Computed values

- InGaZnO4 (space group P2/m), Si dopant on a Ga site complexed with a Si dopant on a Ga site (Si_Ga–Si_Ga), Ga and Zn ordered in rows, charge +2, Ci but nearly C2h symmetry, local vibrational mode: the 8th highest of 8: r²SCAN share of the mode's kinetic energy (on an O 1.66 Å from the defect's Si, the highest in share of 4 such) 0.21, share of the mode's kinetic energy (on an O 1.66 Å from the defect's Si, the 2nd highest in share of 4 such) 0.19, share of the mode's kinetic energy (on an O 1.66 Å from the defect's Si, the 3rd highest in share of 4 such) 0.17, share of the mode's kinetic energy (on an O 1.66 Å from the defect's Si, the 4th highest in share of 4 such) 0.16, share of the mode's kinetic energy (on the other of the defect's two Si) 0.07, share of the mode's kinetic energy (on an O 1.62 Å from the defect's Si, the higher in share of 2 such) 0.06
- amorphous InGaZnO_x (In/Ga/Zn molar ratio 1/4/1), In atom (with a share of the trapped electrons; neighbours O at 2.11, 2.23, 2.27 and 2.46 Å; nearest metal Ga at 2.66 Å; 4.24 Å from the defect) at interstitial H (charge -1; as a hydroxyl; nearest metals Ga at 2.4 Å, Ga at 2.5 Å, Ga at 2.9 Å, In at 3.1 Å and Ga at 3.3 Å): HSE06 on r²SCAN geometries (remark: such values missed their lab check, which had only other elements; a learned potential made the glass; metals trap two of the electrons, and in HSE06 such forms are almost never as stable as charge +1) quadrupole coupling C_Q of ¹¹⁵In -459 MHz, field-gradient asymmetry η 0.17
- AlN(0001), with three F for every four top Al atoms, surface Al atom (bonded to 3 N and F; 1.8 Å below the adsorbate-free surface's top heavy atom) beside reacted AlMe2Cl (split into C2H6Al (on Al and F) and Cl (on Al)), coverage 1.00 per nm²: HSE06 ΔSCF on r²SCAN+rVV10 geometries (remark: its lab check passed, but had no case like this; the slab has an unscreened polarization field; the slab's own field lowers the top's lines by roughly 0.55 eV against the substrate's; other products may be lower) core-level Al 2p3/2 binding-energy shift (relative to the substrate's own line) 0.94 eV
- Kr + Os system (two neutral atoms in free space), lowest-energy electronic solution found, vs. two non-interacting atoms: scalar-relativistic Hartree-Fock (remark: not checked against measurements) interaction energy (0.8 Å apart) 581.3 eV, interaction energy (0.9 Å apart) 363.1 eV, interaction energy (1 Å apart) 231.3 eV
- elementary step C2H5* + * → CH3* + CH2* on Mo(111): rev-vdW-DF2 C-C distance in the transition state (breaking bond) 2.16 Å, magnitude of the transition state's imaginary frequency (rigid slab) 374 cm-1, net Bader charge on the adsorbate in the transition state -0.72 e, zero-point correction to the forward barrier -0.09 eV
- reaction CH3CH(CH2)NCHCNC(CH2)CH2* + O* → CH3CH(CH)NCHCNC(CH2)CH2* + OH* on the Ni(111) surface: r²SCAN+rVV10//rev-vdW-DF2 (remark: the same calculation in rev-vdW-DF2 missed its lab check; its magnetic state may differ from rev-vdW-DF2's) activation barrier from the separately adsorbed reactants 0.93 eV
- reaction 3 MoO2Cl2(g) + SiCl4(g) + 11 H2(g) → Mo3Si(s) + 10 HCl(g) + 6 H2O(g): CCSD(T) with measured sublimation enthalpies and rev-vdW-DF2's formation energy of the solid reaction enthalpy at 298 K -0.47 eV
- the gas-phase dissociative ionization e⁻ + RuBr2(CO) → RuBr(CO) + Br⁺ + 2 e⁻: PBE0-D3(BJ)//ωB97X-D3(BJ) (remark: not checked against measurements; a ground state's spin is unsure) thermochemical threshold energy at 0 K 14.72 eV
- Ti2N (space group P42/mnm), W diffusion via vacancies, substitutional on the Ti site, paired with V_Ti: HSE06 on r²SCAN geometries (remark: not checked against measurements; a hybrid on so coarse a k-mesh is unreliable in a metal; activation energies built on it missed their lab check) migration barrier (in all three dimensions) 3.82 eV, top of the highest hop in which the guest moves (above the lowest guest-vacancy pair) 3.82 eV
- Ta(NH3)I4* → Ta(NH2)I4* + H* on the N-terminated ε-TaN(10-11) surface: r²SCAN+rVV10//rev-vdW-DF2 (remark: the same calculation in rev-vdW-DF2 missed its lab check; only an estimate, as no saddle converged; further bonds break past the saddle) activation barrier from the adsorbed reactant 0.82 eV
- the gas-phase dissociation ZnCl(acac)⁻ → ZnCl⁻ + acac, acac: acetylacetonato: ωB97M-V//ωB97X-D3(BJ) (remark: not checked against measurements) dissociation energy at 0 K 2.54 eV
- gas-phase dissociation Si(tBu)F3 → Si(tBu)F2 + F: PBE0-D3(BJ)//ωB97X-D3(BJ) (remark: not checked against measurements) bond dissociation energy at 0 K 6.73 eV
- β-Si3N4(0001) with 6.0 NH2/nm² and 6.0 NH/nm², band of the antisymmetric C-H stretch of CH3 bonded to N (the higher in wavenumber of 2 such; 3 modes per cell) at the reacting site after the step N-H* + Hf(NMe2)4 → N-Hf(NMe2)3* + HNMe2, slab model with a cell area of 1.5 nm²: rev-vdW-DF2 (remark: the product may have lower forms) mean length of the stretching bonds 1.103 Å
- gas-phase reaction cyclo[C(CH3)(SiH3)CHCHCHCH] → cyclo[C(SiH3)CHCHCHCH] + CH3: rev-vdW-DF2//PBE0-D3(BJ) (remark: not checked against measurements) reaction enthalpy at 298 K 298.8 kJ/mol
- gas-phase reaction e + AlH2(OH2) → AlH(OH2) + H⁺ + 2e: ωB97M-V//ωB97X-D3(BJ) (remark: not checked against measurements; a structure keeps a stray imaginary mode) thermochemical threshold energy at 0 K 15.60 eV
- H interstitial near the SiO2/4H-SiC(1-100) interface, 2.0 Å into the 4H-SiC from interface 1, bonded to 1 C + 1 Si at charge +1, bonded to 1 C at charge -1: TASK (remark: one site in one model; a metastable level in HSE06; the same calculation in HSE06 missed its lab check) transition level above valence band of 4H-SiC (+1/0) 1.58 eV, transition level above valence band of 4H-SiC (0/-1) 1.01 eV
- complex of SnHCl3 with AlH2Cl formed when SnCl4 and AlH3 exchange ligands in the gas phase, S = 0: PBE0-D3(BJ)//ωB97X-D3(BJ) (remark: not checked against measurements) enthalpy at 298 K relative to the separated reactants -143.4 kJ/mol
- aqueous cleavage of the Ge-O bond of Ge(OH)3-OSiH3 (a cluster model of SiGe's oxide) by water (helped by NH3), 3 additional explicit water molecules, 1 M etchant, associative mechanism: LC-ωPBE-D3(BJ)/SMD//B3LYP-D4 (remark: this method missed its lab check) Gibbs energy barrier at 25 °C (largest rise from the reactants or any minimum reached first) 42.5 kJ/mol, log10 of the Eyring rate per bond in s⁻¹ (25 °C, 1 mol/L of etchant) 5.4
- reaction Ru(CH2CHCHCH2)(PhEt)(g) + 12 O2(g) → Ru(s) + 12 CO2(g) + 8 H2(g), PhEt: ethylbenzene: ωB97M-V with measured sublimation enthalpies (remark: this method missed its lab check) reaction enthalpy at 298 K -50.08 eV
- TaBr2* → TaBr* + Br* on the Si-terminated TaSi2(10-12) surface: rev-vdW-DF2 Ta-Br distance in the transition state (breaking bond) 3.45 Å, magnitude of the transition state's imaginary frequency (rigid slab) 49 cm-1, net Bader charge on the adsorbate in the transition state 0.07 e, zero-point correction to the forward barrier -0.01 eV
- Si(100)-(2×1), with one H on each dimer atom, O atom (in O2S; bonded to S, and to Si of the surface) of reacted SO2 (inserted into a surface Si-Si bond), coverage 0.85 per nm²: r²SCAN ΔSCF on r²SCAN+rVV10 geometries (remark: its lab check passed, but had no case like this; other products may be lower) core-level O 1s binding energy (from the vacuum level of the adsorbate-free surface, calibrated to one measured line) 536.33 eV
- (101)-oriented α-cristobalite SiO2 with surface Si–H species at an areal density of 4.9 nm⁻², reaction Si-H* + MoOCl4 → Si-Cl* + MoHOCl3, 1.63 nm² periodic slab model: ωB97M-V//r²SCAN+rVV10 (remark: r2SCAN+rVV10 missed its lab check on barriers) activation barrier (from the adsorbed state) 1.17 eV, transition-state energy (relative to the separated reactants) 0.61 eV
- gas-phase reaction Bi(NiPr2)3 → BiH(NiPr2)2 + iPrN=CMe2: transition-state theory on r²SCAN-D4//PBE0-D3(BJ) (remark: not checked against measurements) log10 of the high-pressure rate constant in s⁻¹ (200 °C) -4.0, log10 of the high-pressure rate constant in s⁻¹ (300 °C) -1.0, log10 of the high-pressure rate constant in s⁻¹ (400 °C) 1.1
- gaseous Mg(OiPr), name: isopropoxomagnesium: ωB97M-V//ωB97X-D3(BJ) (remark: not checked against measurements) adiabatic electron affinity 1.30 eV
- N(CH3)3 on Al/Ni-terminated NiAl(110): optB88-vdW//rev-vdW-DF2 (remark: the same calculation in rev-vdW-DF2 missed its lab check on binding energies) harmonic free energy of adsorption at 10 Pa (200 °C) 0.20 eV, harmonic free energy of adsorption at 10 Pa (300 °C) 0.45 eV, harmonic free energy of adsorption at 10 Pa (400 °C) 0.70 eV
- amorphous InGaZnO_x (In/Ga/Zn molar ratio 2/3/1), O atom (bonded to 1 In and 2 Ga; 3.93 Å from the defect) at an O vacancy holding one H (charge +1; as H on metal; the missing O was bonded to 2 In and 1 Ga; nearest metals Ga at 1.7 Å, In at 2.1 Å, In at 3.3 Å, In at 3.5 Å and Ga at 3.6 Å): r²SCAN (remark: not checked against measurements; a learned potential made the glass; without the cell's charged background, about 0.2 eV higher per unit of positive charge; with the core hole its sign may differ) initial-state O 1s binding-energy shift (relative to its element's mean in the defect-free film) 0.17 eV, initial-state O 1s binding-energy shift (relative to the same atom without the defect) 0.01 eV
- AlBr3* → AlBr2* + Br* on the Al-terminated Al3Ti(110) surface: optB88-vdW//rev-vdW-DF2 (remark: this method puts whole depositions too far uphill) reaction energy (each species adsorbed separately) 0.08 eV
- amorphous In-Ga-Zn oxide (In:Ga:Zn = 1:1:2), O atom (bonded to 2 Ga and 1 Zn; 3.01 Å from the defect) at interstitial H (charge +1; as a hydroxyl; nearest metals Ga at 2.4 Å, Ga at 2.6 Å, In at 2.8 Å, Zn at 3.1 Å and In at 3.3 Å): LAK on r²SCAN geometries (remark: such values missed their lab check; a learned potential made the glass) quadrupole coupling C_Q of ¹⁷O 3.73 MHz
- isolated slab with 6 metal-atom layers built from bulk P21/c HfO2 in the (010) orientation, 4 H2O(ads) per side per cell, cell area 26 Å²: HSE06 on r²SCAN+rVV10 geometries (remark: this method missed its lab check; some molecules are loosely bound and turn easily; sensitive to the arrangement of H; the k-mesh can miss a band edge) ionisation energy (from the bulk band edge, mean of both faces) 6.37 eV
- the gas-phase silylation CuCl + SiHCl3 → Cu(SiCl3) + HCl: PBE0-D3(BJ)//ωB97X-D3(BJ) (remark: not checked against measurements) reaction enthalpy at 298 K 41.9 kJ/mol
- the reaction Ni(dmap)* → Ni* + dmap* on Ni/Si-terminated NiSi(111), dmap: 1-dimethylamino-2-propoxide: harmonic transition-state theory on r²SCAN+rVV10//rev-vdW-DF2 (remark: the same calculation in rev-vdW-DF2 missed its lab check on barriers) log10 of the forward rate constant in s⁻¹ (200 °C) 0.7, log10 of the forward rate constant in s⁻¹ (300 °C) 2.9, log10 of the forward rate constant in s⁻¹ (400 °C) 4.4, log10 of the backward rate constant in s⁻¹ (300 °C, per site at unit coverages) 6.4
- InF3(01-12), reaction In* + F* + SiI4(g) → InI* + SiFI3(g) at a top In atom (originally bonded to 6 F), in-plane supercell area: 1.17 nm2: rev-vdW-DF2//r²SCAN+rVV10 (remark: not checked against measurements) reaction energy of the ligand's uptake -1.15 eV